1. Ce1 Na1 Se2 (space group R-3m): GGA-PBEsol largest on-site spin moment 0.926 μB
2. Ga2AlPAs2 (space group Imm2), (010) surface, 11.9 Å film: r²SCAN electron affinity (EA) 4.17 eV
3. ZrTiTe3 (space group P21/m): SCAN+rVV10 calculated bandgap 0.00 eV
4. GaAl3AsSb3 (space group P3m1), (11-20) surface, 8.5 Å film: sX-LDA calculated bandgap 1.55 eV
5. Al5 Ca1 Rh1 (space group P4/mmm), substitutional Ga on the Al site (Ga(Al)) (12-fold site), 1/20 substitution: PBEsol+DMFT largest local d moment surviving at long times in the paramagnet 0.022 μB, maximum equal-time d-shell moment 1.094 μB
6. MgCN2 (magnesium carbodiimide) (space group I-42d), (110) face, 9.5 Å thick film: HISS (remark: doubtful: the cells may differ in a second way, such as a distortion that only some of them made, so their differences needn't come from the stated change) ionisation energy 7.57 eV
7. B1 Ca1 Ir1 (space group C2/m): PET-OMAD-S (machine-learned potential) (remark: doubtful: it relaxed to a cell whose proportions differ from the given one's by over 8%) mean atomic volume 17.3 Å³/atom
8. Cl1 H2 La1, freestanding sheet: vdW-DF2 ionisation energy 6.81 eV